PBEsol+D4 gives bromine monochloride [Cmcm] (-1% isotropic strain within the (100) plane) (remark: doubtful: it relaxed to a cell whose proportions differ from the given one's by over 8%; without LO-TO splitting) an ω_max(Γ) of 284 cm-1. PBEsol predicts that CoPtB₂ [Amm2] has a density of electronic states g(E) within roughly 0.2 eV on either side of the Fermi level of 0.427 states/eV per atom, a mean carrier speed at the Fermi energy of 3.984 10⁵ m/s, a G_H of 84.34 GPa, an E_VRH of 231.7 GPa, a ν_VRH of 0.373 and a longitudinal acoustic velocity (polycrystalline average) of 5.767 km s⁻¹. PBEsol predicts that La₂InSi₂ [Immm] has a bulk modulus B of 72 GPa. r2SCAN predicts that ordered Ga₀.₇₅Al₀.₂₅N [P3m1] has a lattice parameter along the a axis of 3.167 Å, a c of 10.29 Å, a D_calc of 5.426 g/cc, a mean nearest-neighbour distance of 1.925 Å, a minimum distance from Al to its nearest neighbors of 1.890 Å and a maximum first-shell bond length around aluminum of 1.915 Å. PBEsol predicts that Ni₂CuAl₃ [P3̄m1] has a C33 of 322.0 GPa, a C44 of 65.98 GPa, a ν_VRH of 0.298, a longitudinal acoustic velocity (polycrystalline average) of 6.593 km s⁻¹, a v_t (polycrystal) of 3.536 km s⁻¹ and a Debye temperature derived from elastic moduli of 512.9 K. WC predicts that MgWRh₂ [P4/mmm] has a density of electronic states g(E) within roughly 0.2 eV on either side of the Fermi level of 0.637 states/eV per atom, a mean carrier speed at the Fermi energy of 5.178 10⁵ m/s, a G_H of 101.3 GPa, an E_VRH of 255.3 GPa, a C11 of 355.1 GPa and a C12 of 87.10 GPa. LDA+SOC gives lead scandium niobate [P4/mmm] (remark: doubtful) an effective mass of electrons of 0.43 m_0. HSE06+D3(BJ) gives Ti2Pt2S3Se5 [Pm] (+2.25% uniaxial strain along [001]) a strain energy per atom of 1.099 meV/atom and a uniaxial stress (tension positive) of 0.851 GPa. r2SCAN predicts that YCrSi [P4/nmm] (remark: not the ground state; doubtful) has a lowest zone-center optical phonon frequency (negative if imaginary) of 77.53 cm-1. LDA gives Mg₂RuGa₃ [R3̄m] (-2% isotropic strain within the (0001) plane) a density of electronic states g(E) within roughly 0.2 eV on either side of the Fermi level of 0.375 states/eV per atom. r2SCAN gives Mg₅HgSe₄Te₂ [P3m1] a heat of formation of -1.12 eV atom⁻¹. HSE06 predicts that ordered Mg₀.₈Zn₀.₂S [R3m] has a lowest zone-center optical phonon frequency (negative if imaginary) of 47.75 cm-1.